Calculated properties

* HfNCl (space group R-3m): r2SCAN+rVV10 minimum hafnium–nitrogen bond distance d_min 2.11 Å, minimum hafnium–chlorine bond distance d_min 2.74 Å
* YSiS3 (space group P21/c): r2SCAN minimum silicon–sulfur bond distance d_min 2.11 Å, minimum yttrium–sulfur bond distance d_min 2.75 Å